DFT results

LDA against the same mixture predicts that RhCaK₂Si (P4/nmm, no. 129) (compare: mixture) has a LDA decomposition energy (compound minus competing-phase mixture) of 50 meV atom⁻¹.